Computed values

Task: estimate the DFT-r2SCAN result for Mo₂YSi₂C (P4/mmm).
Answer: B_0 186 GPa

Q: What does DFT-r2SCAN give for Y2TaNbSi2 (P-4m2)?
A: The B_0 is 110 GPa.

Task: estimate the DFT-r2SCAN result for Au₃Mg₆Ba₂ (P6̄2m).
Answer: B_0 40 GPa

Q: What does r2SCAN+U+rVV10 give for VRb₂Br₂Cl₄ (I4/mmm)?
A: The B_0 is 18 GPa.

Task: estimate the r2SCAN+U result for V₁₂O₂₉ (P1̄).
Answer: B_0 78 GPa

Task: estimate the DFT-r2SCAN result for rock-salt erbium monosulfide.
Answer: B_0 110 GPa
In the lab, ErS (Fm-3m) shows a bulk modulus of 101.5 GPa (static compression).

Q: What does DFT-r2SCAN give for Nb₃S₄ (C2/m)?
A: The B_0 is 110 GPa.

Q: What does r2SCAN+rVV10 give for InYBa₃S₆ (R3̄c)?
A: The B_0 is 55 GPa.